Within rev-vdW-DF2, the reaction Rh(MeCp)(chd)* + O* → Rh(chd)* + cyclo[C(CH3)(O)CHCHCHCH]* on Rh(111) precovered with 7.6 O per nm² (1.57 nm² cell, chd: 1,3-cyclohexadiene) (remark: this method missed its lab check on clean surfaces' barriers; includes a transfer of charge that depends on the cell, and is probably overstated; the layer has a lower arrangement that the search missed; the barrier may be too high, as the path starts above the reactants' lowest state; the layer rearranges into a higher form than its reference, and a lower one may exist; the search may have missed a lower arrangement of the layer; the path may rise further; only an estimate, as no saddle converged) is found to have an E$_{act}$ vs. separately adsorbed reactants of 1.88 eV. the reaction N2H4* + Cl* → NH2NH* + HCl* on Mo(110) precovered with 5.3 Cl per nm² (1.12 nm² cell) was studied in RPBE//rev-vdW-DF2 (remark: the layer rearranges into a higher form than its reference, and a lower one may exist), where its E$_{act}$ vs. separately adsorbed reactants equals 1.10 eV.